DFT results

DFT-PBEsol run on defect chalcopyrite cadmium indium telluride finished: computed Eg^dir = 0.804 eV [experiment: smallest direct gap 1.25 eV]
DFT (r2SCAN) run on ordered AlP0.4As0.6 [I-4m2], at 1.5 GPa finished: lattice parameter a = 3.937 Å, unit-cell parameter c = 27.79 Å, ρ = 3.251 g/cm3, mean distance to the closest neighbouring atom = 2.404 Å, d_min(As–first shell) = 2.431 Å, longest As bond length in the first coordination shell = 2.432 Å
DFT-PBEsol run on ordered Zn0.2Hg0.8Se0.4Te0.6 [I-4m2], fixed CdHg4Se2Te3 cell finished: lowest optical phonon frequency at Γ (imaginary shown as negative) = 20.18 1/cm
DFT (r2SCAN) run on ordered PbSe0.5Te0.5 [R-3m], biaxial ε∥ = -1.5%, (0001) plane finished: relative change in the (0001) interplanar spacing = 1.565 %
hybrid DFT (HSE06) run on CdZn2In2O6 [R3m], at 10 GPa (remark: without LO-TO splitting) finished: maximum zone-center phonon frequency (no LO-TO splitting) = 737 1/cm
DFT-PBEsol run on Cd2Zn3Te5 [I-4m2], +3.6% shear strain between [100] and [001] finished: strain energy = 3.126 meV/atom, shear stress σs = 0.917 GPa
hybrid DFT (HSE06) run on ordered In0.5Ga0.5BiO4 [P-1] finished: computed band-gap energy = 1.23 eV
optB86b-vdW run on Ga3AlNAs3 [Pm], +1% biaxial strain in the (001) plane finished: strain energy = 1.933 meV/atom, mean biaxial stress (tension positive) = 1.645 GPa
WC run on stannite copper zinc silicon sulfide [I-42m] finished: electron band mass = 0.20 m0
DFT (r2SCAN) run on AgSiP [R3m] finished: formation energy = -0.07 eV per atom
HISS run on In4PAs3 [P3m1] finished: computed band-gap energy = 0.93 eV
DFT-PBEsol run on Au2In [I4/mcm] finished: ρλ perpendicular to the c-axis = 14.32 10⁻¹⁶ Ω m², ρ0λ along c = 10.34 10⁻¹⁶ Ω m², polycrystalline Poisson's ratio ν (Hill average) = 0.362, polycrystalline P-wave velocity = 3.280 km/s, polycrystalline shear wave velocity = 1.525 km/s, Debye temperature from elastic constants = 187.2 K